Simulation summary

hybrid DFT (HSE06) predicts that gallium substituted on the Sn sublattice and paired with a neighbouring S vacancy in free-standing 1T-SnS2 monolayer (remark: a lower bound, as the guest's own compounds aren't counted; not checked against measurements) has an E^f[D^0] at the Sn-rich limit, with solid Ga as the Ga reservoir of 0.54 eV and an E^f[D^0] at the S-rich limit, with solid Ga as the Ga reservoir of -0.14 eV.